| Formula | Symmetry | Theory | Remark | Energy relative to the I-42m order [meV/atom] |
|---|---|---|---|---|
| Rb<sub>2</sub>CsNbO<sub>4</sub> | Ama2 | hybrid DFT (HSE06) | doubtful: it includes the strain energy of another functional's geometry | 18.24 |
| Cu<sub>2</sub>GaAlS<sub>4</sub> | C2 | DFT (PBEsol) | doubtful: it relaxed to a cell whose proportions differ from the given one's by over 8% | -9.606 |
| SnCu3O4 | Amm2 | MACE-MPA-0 (machine-learned potential) | - | 32.48 |
| MgHg2ZnSe4 | C2 | N12 | doubtful: it includes the strain energy of another functional's geometry | -2.959 |